Computed values

compound	space group	system	functional	remark	result	experiment
K$_{4}$GaBr$_{5}$	I4	under biaxial strain of +3% in the (001) plane	r²SCAN	-	lowest q = 0 optical phonon frequency ν$_{opt}$ (minus sign if imaginary) 22.02 cm^-1; ⟨ε$_{∞}$⟩ 2.772; long-wavelength index of refraction (isotropic average) 1.665; optical birefringence (extraordinary minus ordinary) 0.023	-
KRb3Sr4Bi4	I4mm, No. 107	+1.2% biaxial strain in the (001) plane	HSE06	-	cell length a 8.201 Å; unit-cell edge length c 17.27 Å; calculated density 4.238 g/cm^3; average nearest-neighbor distance 3.479 Å; minimum first-shell distance around Sr 3.381 Å; distance from strontium to the furthest atom in its first coordination sphere 3.403 Å	-
WRuCoNi	Pmmm	-	r²SCAN	without LO-TO splitting	maximum zone-center phonon frequency (no LO-TO splitting) 268 cm^-1	-
ScTiCu$_{2}$	Pmma	-	PBEsol	-	magnetic moment per atom 0.1 μB/atom	-
Ta2TiB6	P6/mmm	-	PBEsol	-	average DOS within approximately ±0.2 eV of the Fermi level 0.244 states/eV per atom; G$_{VRH}$ 245.2 GPa; Hill-averaged Young's modulus 579.3 GPa; elastic modulus C$_{11}$ 654.4 GPa; elastic modulus C$_{12}$ 120.1 GPa; elastic modulus C$_{13}$ 170.5 GPa	-
InMnGaF$_{6}$	P312	under biaxial strain of -3% in the (0001) plane	r2SCAN+rVV10	-	V/N 16 Å³/atom	-
zinc-blende GaSb	-	-	AFQMC	-	atomization energy per atom 3.103 eV per atom	cohesive energy 2.96 eV per atom (heats of formation)
SrNi$_{2}$Si$_{2}$	I4/mmm	under biaxial strain of -1.2% in the (001) plane	HSE06	without LO-TO splitting	maximum zone-center phonon frequency (no LO-TO splitting) 361 cm^-1	-